1. Al3Ag2Co3 (space group #5), neutral Al-on-Ag antisite (Al_{Ag}) (next to 2 Ag, 5 Al and 5 Co), 32-atom simulation cell: r2SCAN average outward relaxation of the first-neighbor shell around the defect -0.050 Å, largest displacement magnitude among host-lattice atoms 0.142 Å
2. KTcCl3 (space group Cc), neutral K vacancy (site 1 of 2), 40-atom cell: r2SCAN average outward relaxation of the first-neighbor shell around the defect 0.089 Å, largest displacement magnitude among host-lattice atoms 0.580 Å
3. Zr2HfAl4C6 (space group #160), neutral C vacancy defect (Vac_{C}) (site 4 of 6), 52-atom simulation cell: r2SCAN average outward relaxation of the first-neighbor shell around the defect 0.077 Å, largest displacement magnitude among host-lattice atoms 0.079 Å
4. HfRh2Zn (space group Fm-3m), neutral Rh-on-Hf antisite, 32-atom cell: r2SCAN average outward relaxation of the first-neighbor shell around the defect -0.027 Å, largest displacement magnitude among host-lattice atoms 0.041 Å
5. Al3RhMg3Si2 (space group #157), neutral Si-on-Mg antisite (Si_{Mg}), 54-atom simulation cell: r2SCAN average outward relaxation of the first-neighbor shell around the defect -0.051 Å, largest displacement magnitude among host-lattice atoms 0.158 Å
6. GaTiF6 (space group #148), neutral Ga vacancy defect (Vac_{Ga}), 32-atom simulation cell: r2SCAN average outward relaxation of the first-neighbor shell around the defect 0.235 Å, largest displacement magnitude among host-lattice atoms 0.239 Å
7. ordered InP0.4As0.2Sb0.4 (space group #8), neutral In vacancy defect (Vac_{In}) (next to 2 As and 2 P), 30-atom simulation cell: r2SCAN average outward relaxation of the first-neighbor shell around the defect -0.194 Å, largest displacement magnitude among host-lattice atoms 0.251 Å
8. ZrHf4C4N (space group #160), neutral Hf-on-Zr antisite (Hf_{Zr}), 40-atom simulation cell: r2SCAN average outward relaxation of the first-neighbor shell around the defect -0.018 Å, largest displacement magnitude among host-lattice atoms 0.021 Å
9. KSO4 (space group #2), neutral O vacancy defect (Vac_{O}) (site 3 of 4), 24-atom simulation cell: r2SCAN average outward relaxation of the first-neighbor shell around the defect -0.300 Å, largest displacement magnitude among host-lattice atoms 0.378 Å
10. Co2AuSn (space group Pmmm), neutral Sn vacancy, under +1% of biaxial strain in the (100) plane ({110} on the underlying tetragonal axes), 32-atom cell: PBEsol average outward relaxation of the first-neighbor shell around the defect -0.168 Å, largest displacement magnitude among host-lattice atoms 0.270 Å
11. MgZn6Se5Te2 (space group R3m), neutral Te vacancy (next to 4 Zn), 42-atom cell: r2SCAN average outward relaxation of the first-neighbor shell around the defect -0.394 Å, largest displacement magnitude among host-lattice atoms 0.694 Å
12. ordered Sb2S0.5Se1.5Te (space group #8), neutral Te vacancy defect (Vac_{Te}) (3-fold site), 30-atom simulation cell: HSE06+D3 average outward relaxation of the first-neighbor shell around the defect -0.188 Å, largest displacement magnitude among host-lattice atoms 0.434 Å
13. Ta11Mo5 (space group Pm), neutral Ta vacancy (site 5 of 8), 32-atom cell: r2SCAN (remark: doubtful: a label or description may not fit the structure that was computed) average outward relaxation of the first-neighbor shell around the defect -0.041 Å
14. Ga3In4As6Sb (space group #160), neutral Sb-on-In antisite (Sb_{In}) (site 4 of 4), 42-atom simulation cell: r2SCAN average outward relaxation of the first-neighbor shell around the defect 0.127 Å, largest displacement magnitude among host-lattice atoms 0.192 Å
15. ScGa2AlN4 (space group Amm2), neutral Ga-on-Al antisite, 32-atom cell: r2SCAN average outward relaxation of the first-neighbor shell around the defect 0.053 Å, largest displacement magnitude among host-lattice atoms 0.055 Å
16. ordered In0.8Ga0.2As0.6Sb0.4 (space group #8), neutral As vacancy defect (Vac_{As}) (site 3 of 3), 30-atom simulation cell: r2SCAN average outward relaxation of the first-neighbor shell around the defect -0.095 Å, largest displacement magnitude among host-lattice atoms 0.831 Å
17. Mg6SiO8 (space group #225), neutral Si-on-Mg antisite (Si_{Mg}), 60-atom simulation cell: r2SCAN average outward relaxation of the first-neighbor shell around the defect 0.090 Å, largest displacement magnitude among host-lattice atoms 0.239 Å
18. CuIrO4 (space group #109), neutral Cu-on-Ir antisite (Cu_{Ir}), 24-atom simulation cell: r2SCAN average outward relaxation of the first-neighbor shell around the defect 0.040 Å, largest displacement magnitude among host-lattice atoms 0.068 Å
19. Ti3Mo2Al2C3 (space group R3m), neutral Ti vacancy (site 2 of 3), 40-atom cell: r2SCAN average outward relaxation of the first-neighbor shell around the defect 0.052 Å, largest displacement magnitude among host-lattice atoms 0.064 Å
20. ZnMg11Ba (space group #2), neutral Mg vacancy defect (Vac_{Mg}) (next to 2 Ba, 9 Mg and 1 Zn), 26-atom simulation cell: r2SCAN average outward relaxation of the first-neighbor shell around the defect 0.000 Å, largest displacement magnitude among host-lattice atoms 0.142 Å
21. NiSrGe2 (space group #10), neutral Ni-on-Ge antisite (Ni_{Ge}) (site 2 of 3), 32-atom simulation cell: r2SCAN average outward relaxation of the first-neighbor shell around the defect 0.088 Å, largest displacement magnitude among host-lattice atoms 0.292 Å
22. Hf3C2Si (space group #194), neutral Hf vacancy defect (Vac_{Hf}) (6-fold site), 36-atom simulation cell: r2SCAN average outward relaxation of the first-neighbor shell around the defect 0.138 Å, largest displacement magnitude among host-lattice atoms 0.139 Å
23. WV3 (space group #225), neutral vanadium-on-W antisite, 32-atom simulation cell: r2SCAN average outward relaxation of the first-neighbor shell around the defect -0.022 Å, largest displacement magnitude among host-lattice atoms 0.036 Å
24. Pd3Ni3Ge2Si (space group P31m), neutral Ge-on-Ni antisite, 27-atom cell: r2SCAN average outward relaxation of the first-neighbor shell around the defect 0.031 Å, largest displacement magnitude among host-lattice atoms 0.275 Å
25. HfSiO4 (space group #141), neutral Hf vacancy defect (Vac_{Hf}), 36-atom simulation cell: r2SCAN average outward relaxation of the first-neighbor shell around the defect 0.135 Å, largest displacement magnitude among host-lattice atoms 0.169 Å
26. RhIrLaSb2 (space group #129), neutral Sb vacancy defect (Vac_{Sb}) (4-fold site), 30-atom simulation cell: r2SCAN average outward relaxation of the first-neighbor shell around the defect 0.028 Å, largest displacement magnitude among host-lattice atoms 0.123 Å
27. BiSb5Se6Te3 (space group #1), neutral Sb-on-Te antisite (Sb_{Te}) (next to 2 Bi and 4 Sb), 30-atom simulation cell: r²SCAN+D3(BJ) average outward relaxation of the first-neighbor shell around the defect -0.073 Å, largest displacement magnitude among host-lattice atoms 0.256 Å
28. ordered Ge0.75Si0.25 (space group #26), neutral Ge vacancy defect (Vac_{Ge}) (site 2 of 3), 32-atom simulation cell: r2SCAN (remark: doubtful: the result may have an error that comes from the set-up or the analysis) average outward relaxation of the first-neighbor shell around the defect -0.599 Å
29. Sn2Ir2Ba (space group #139), neutral Sn vacancy defect (Vac_{Sn}), 25-atom simulation cell: r2SCAN average outward relaxation of the first-neighbor shell around the defect -0.352 Å, largest displacement magnitude among host-lattice atoms 0.369 Å
30. Zn4AuCa5 (space group #123), neutral Ca vacancy defect (Vac_{Ca}) (site 2 of 3), 40-atom simulation cell: r2SCAN average outward relaxation of the first-neighbor shell around the defect -0.810 Å, largest displacement magnitude among host-lattice atoms 0.813 Å
31. Na2AuSn3 (space group P63/mmc), neutral Na vacancy (16-fold site), 24-atom cell: r2SCAN average outward relaxation of the first-neighbor shell around the defect -0.008 Å, largest displacement magnitude among host-lattice atoms 0.136 Å
32. Cd2ZnS2Te (space group Cm), neutral Zn vacancy, 36-atom cell: r2SCAN average outward relaxation of the first-neighbor shell around the defect -0.036 Å, largest displacement magnitude among host-lattice atoms 0.249 Å